{"formula": "CdTi2Cl6", "sg": "C2", "xc": "r2SCAN+U+rVV10", "highest magnetic moment on any atom [μB]": 1.50, "magnetization [T]": 0.00}
{"formula": "Ag2ScVS4", "sg": "Pmma", "xc": "DFT (r2SCAN)", "mean atomic volume [Å³ per atom]": 21.4}